When tetragonal PPt5Ti (No. 123) is calculated with r²SCAN, the cell volume per atom is 15.2 A^3/atom.